DFT results

Crystal; Symmetry; Case; Functional; Quadrupole coupling eQVzz/h of ⁶⁷Zn [MHz]; Field-gradient asymmetry η; Net spin on the atom (in its Voronoi cell) [electrons]; Net s spin on the atom (in its PAW sphere) [electrons]; Net d spin on the atom (in its PAW sphere) [electrons]
wurtzite ZnO; P63mc; Na_{Zn}-Cu_{Zn} pair, charge 0, spin 1, about Cs symmetry, nucleus: Zn with 4 O at 1.96 to 1.97 Å, 3.25 Å from the atom with the most spin, mean of 2 alike; hybrid DFT (HSE06); 6.86; 0.83; 0.005; -0.002; 0.007